Simulation summary

1. InGaZnO4 in the amorphous state, O atom (bonded to 2 In, 1 Ga and 1 Zn at 1.84 to 2.30 Å), defect-free quenched configuration #2: r²SCAN (remark: such values missed their lab check; a learned potential made the glass; the sign means little, as η is near 1) quadrupole coupling C_Q of ¹⁷O -3.06 MHz, field-gradient asymmetry η 0.93